{"formula": "In2 S1 Se1", "sg": "R3m, rhombohedral", "xc": "LDA", "lowest optical-branch frequency at the BZ center (negative for an imaginary mode) [cm^-1]": 43.67}
{"formula": "Ga1 In2 P3", "sg": "P3m1, trigonal", "xc": "GFN1-xTB (tight binding)", "lowest optical-branch frequency at the BZ center (negative for an imaginary mode) [cm^-1]": 42.99}
{"formula": "Ag1 As2 Co1 Si2", "sg": "R3m, rhombohedral", "xc": "MACE-MPA-0 (machine-learned potential)", "lowest optical-branch frequency at the BZ center (negative for an imaginary mode) [cm^-1]": -47.63}
{"formula": "willemite-II Si3N4", "sg": "I-43d", "xc": "r²SCAN", "lowest optical-branch frequency at the BZ center (negative for an imaginary mode) [cm^-1]": 291.8}
{"formula": "MgHgS2", "sg": "P4/mmm", "xc": "PET-MAD-S 1.6 (machine-learned potential)", "lowest optical-branch frequency at the BZ center (negative for an imaginary mode) [cm^-1]": 76.64}
{"formula": "Hf4 S7 Se1", "sg": "P3m1, trigonal", "case": "ε_biax = -0.75% in the (0001) plane", "xc": "PBE+D3(BJ)", "lowest optical-branch frequency at the BZ center (negative for an imaginary mode) [cm^-1]": 58.50}
{"formula": "C4 Nb3 Ta3", "sg": "P3m1, trigonal", "xc": "MACE-MPA-0 (machine-learned potential)", "lowest optical-branch frequency at the BZ center (negative for an imaginary mode) [cm^-1]": -72.77}
{"formula": "TaNbP2", "sg": "Pc", "case": "-1% biaxial strain in the (001) plane", "xc": "PET-OMat-S+D3(BJ) (machine-learned potential)", "lowest optical-branch frequency at the BZ center (negative for an imaginary mode) [cm^-1]": 134.2}
{"formula": "Mo1 S2", "case": "ultrathin sheet, uniaxially strained in-plane by -1.6%, normal to a shortest lattice vector", "xc": "GGA-PBEsol", "lowest optical-branch frequency at the BZ center (negative for an imaginary mode) [cm^-1]": 286.3}
{"formula": "Al1 Ga1 N1 P1", "sg": "Pm, monoclinic", "xc": "PET-OMat-S (machine-learned potential)", "lowest optical-branch frequency at the BZ center (negative for an imaginary mode) [cm^-1]": 71.80}
{"formula": "WC-type NbN", "case": "under 5 GPa", "xc": "PET-OMAD-S (machine-learned potential)", "lowest optical-branch frequency at the BZ center (negative for an imaginary mode) [cm^-1]": 520.8}
{"formula": "Ge3 Si5", "sg": "P-43m, cubic", "xc": "LDA", "lowest optical-branch frequency at the BZ center (negative for an imaginary mode) [cm^-1]": 95.02}
{"formula": "C2 Mn6 Sn1 Zn1", "sg": "P4/mmm, tetragonal", "xc": "MACE-MPA-0 (machine-learned potential)", "lowest optical-branch frequency at the BZ center (negative for an imaginary mode) [cm^-1]": 98.27}
{"formula": "Hf1 Nb1 O6 Sn2", "sg": "P4/mmm, tetragonal", "xc": "MACE-MPA-0 (machine-learned potential)", "lowest optical-branch frequency at the BZ center (negative for an imaginary mode) [cm^-1]": -115.1}
{"formula": "Al2 B1 Ga1 N4", "sg": "P-6m2, hexagonal", "xc": "MACE-MPA-0+D3(BJ) (machine-learned potential)", "remark": "doubtful: it relaxed to a cell whose proportions differ from the given one's by over 8%", "lowest optical-branch frequency at the BZ center (negative for an imaginary mode) [cm^-1]": -364.0}
{"formula": "Ge4 Pb1", "sg": "I-4m2, tetragonal", "xc": "MACE-MPA-0 (machine-learned potential)", "lowest optical-branch frequency at the BZ center (negative for an imaginary mode) [cm^-1]": 34.90}